Computed values

We ran DFT-PBEsol on NaHgSbO4 [No. 82] and found that its formation energy is -1.04 eV per atom.
We ran r2SCAN+D3(BJ) on Ca2AsPS6 [No. 146] ((0001) in-plane biaxial strain of -0.5%) and found that its volume is 24.0 Å³ per atom.
We ran DFT-r2SCAN on Cu2HgPbS2Te2 [No. 42] and found that its formation energy is -0.19 eV per atom.
When La4GePTe2 [P2/m] is calculated with PET-OMat-S (machine-learned potential), the shear modulus (Hill average) is 31.64 GPa, the Young's modulus (Hill average) is 80.07 GPa, the Poisson's ratio (Hill average) is 0.265, the longitudinal speed of sound in a polycrystal is 4.068 km/s, the transverse speed of sound in a polycrystal is 2.299 km/s and the elastic Debye temperature is 240.5 K.
When Sr2Ag [No. 58] is calculated with DFT-r2SCAN, the lattice constant a is 7.410 Å, the lattice constant b is 7.787 Å, the lattice constant c is 4.537 Å, the density is 3.591 g/cm³, the mean distance to the nearest neighbour is 3.186 Å and the shortest distance from Ag to its first shell of neighbours is 3.186 Å.
In the lab, Se (grey (trigonal), P3121) at ambient pressure shows a band gap of 1.8 eV. When trigonal Se [No. 152] (P = 2 GPa) is calculated with HSE06+D3(BJ), the theoretical band gap is 1.23 eV.
When TaMoB2 [C2] is calculated with DFT (LDA), the density of states within about 0.4 eV of the Fermi level is 0.342 states/eV per atom.
We ran r2SCAN+SOC on Ti3W2Al [No. 123] and found that its volume is 16.1 Å³ per atom.
When LiBaScSb2 [No. 119] is calculated with DFT (LDA), the volume is 28.0 Å³ per atom.
We ran PET-OMAD-S (machine-learned potential) on RbLi2SeCl [No. 107] and found that its volume is 23.6 Å³ per atom.
When Sc2C [No. 164] is calculated with r2SCAN+D3(BJ), the volume is 17.7 Å³ per atom.
We ran AM05 on ordered Zr0.5Ti0.5O [No. 150] and found that its volume is 11.4 Å³ per atom.
When LaCuZn2 [No. 160] is calculated with rSCAN, the theoretical band gap is 0.00 eV.
We ran optB88-vdW on Ge2Si2C [No. 160] and found that its density of states within about 0.2 eV of the Fermi level is 0.126 states/eV per atom.
We ran DFT-HSE06 on SnSi7 [Cm] (-0.8% biaxial strain in the (001) plane) and found that its lattice constant a is 12.97 Å, its lattice constant b is 3.907 Å, its lattice constant c is 6.864 Å, its density is 3.055 g/cm³, its mean distance to the nearest neighbour is 2.364 Å and its shortest distance from Sn to its first shell of neighbours is 2.515 Å.
When Hf2InN [R3m] is calculated with DFT (LDA), the volume is 16.0 Å³ per atom.